crystal; case; method; remark; lower bound on the uptake rate on W(110) relative to that on SiO₂ at 150 °C, as log10; lower bound on the uptake rate on W(110) relative to that on SiO₂ at 250 °C, as log10; lower bound on the uptake rate on W(110) relative to that on SiO₂ at 350 °C, as log10; log10(uptake rate on W(110) / uptake rate on SiO₂) at 150 °C, upper limit; log10(uptake rate on W(110) / uptake rate on SiO₂) at 250 °C, upper limit; log10(uptake rate on W(110) / uptake rate on SiO₂) at 350 °C, upper limit
clean W(110) compared with amorphous SiO₂ with an OH density of 4.1 nm⁻²; "initial uptake of HfCl4 after the inhibitor thiophene (100 Pa; a full layer wherever it stays), at 10 Pa precursor"; transition-state theory on r2SCAN+rVV10 (no better than guessing on published processes); "this method missed its lab check on sticking probabilities; first steps on ideal surfaces, not a film's selectivity; one patch of a glass that a learned potential made; the limits are for a further step that takes 1 s or no time; the slab has a lower form; this approach missed its lab check on selectivity; uptake on W(110) is rough"; -11.1; -12.4; -13.3; 0.0; -0.1; -0.4